Computed values

Q: What does r²SCAN molecular dynamics give for the recoil ejection of Re from the surface of bare Re(0001) (kick along the outward normal to the Re atom, which has 9 Re-Re bonds to the surface and is outermost, 0.79 nm² cell at 0 K, one trajectory after a recoil of 11.34 eV)?
A: The force pulling the Re back (at 15.95 fs) is 3.76 eV/Å, the force pulling the Re back (at 33.37 fs) is 3.51 eV/Å, the force pulling the Re back (at 49.44 fs) is 3.83 eV/Å, the force pulling the Re back (at 71.63 fs) is 3.26 eV/Å, the force pulling the Re back (at 98.39 fs) is 2.63 eV/Å and the force pulling the Re back (at 125.72 fs) is 2.02 eV/Å.